Simulation summary

tetragonal Ba8SrIn4N (I4/m) by r2SCAN meta-GGA -> magnetization M 0.00 μB per atom
orthorhombic Na2ZnF5 (Immm) by r2SCAN meta-GGA -> interband ε2 at 0.5 eV 0.37, interband ε2 at 0.75 eV 0.28, interband ε2 at 1 eV 3.3, interband ε2 at 1.25 eV 3.0, interband ε2 at 1.5 eV 1.2, interband ε2 at 2 eV 0.88